formula & case & theory & remark & result \\
\hline
In dangling bond (backed by two P and one O) with Si in place of the In near the interface of Al2O3 on In-terminated InP(001) & InP side of interface 2 with Al$_2$O$_3$ (lower InP(001) face, cation-terminated), distance 0.3 Å & HISS & one site in one model; one charge is only metastable; the defect moves or rebonds away from this site; the same calculation in HSE06 missed its lab check & +1/-2 CTL relative to the InP VBM 2.36 eV; -1/-2 CTL relative to the InP VBM 2.27 eV \\
interstitial H near the interface of HfO2 on In-terminated InP(001) & 4.5 Å into the InP from interface 2, the lower cation-terminated (001) face of InP against HfO2, bonded to 1 H at charge +1, bonded to 1 In at charge -1 & TASK & one site in one model; one charge is only metastable; the defect moves or rebonds away from this site; its depth differs with its charge; the same calculation in HSE06 missed its lab check & +1/0 CTL relative to the InP VBM 3.58 eV; +1/-1 CTL relative to the InP VBM 2.11 eV \\